Simulation summary

| compound | functional | remark | result |
|---|---|---|---|
| formation of MoF* and HF* from MoF2* and H* on the (001) facet of β-Mo2N terminated by both molybdenum and nitrogen | rev-vdW-DF2 | - | Mo-F distance in the transition state (breaking bond) 3.44 Å; F-H distance in the transition state (forming bond) 1.14 Å; magnitude of the transition state's imaginary frequency (rigid slab) 574 cm-1; net Bader charge on the adsorbate in the transition state -0.48 e; zero-point correction to the forward barrier -0.07 eV |
| the reaction MoF5* → MoF4* + F* on Mo(110) | rev-vdW-DF2 | it probably has a faster way to split | Mo-F distance in the transition state (breaking bond) 2.15 Å; magnitude of the transition state's imaginary frequency (rigid slab) 45 cm-1; net Bader charge on the adsorbate in the transition state -1.59 e; zero-point correction to the forward barrier -0.01 eV |